Computed values

- HCl* → Cl* + H* on N-precovered Rh(111) (6.0 N/nm²), slab cell with a surface area of 1.01 nm²: harmonic transition-state theory on RPBE//rev-vdW-DF2 (remark: the layer rearranges into a lower form than its reference; the layer has a lower arrangement that the search missed) log10 kb (s⁻¹ per site, unit coverages) at 300 °C 9.2